DFT results

Calculations on Nb8Ta (100) (I4/mmm, tetragonal) (film 19.6 angstroms in thickness) with DFT-PBEsol yield a surface energy of 2.61 J/m².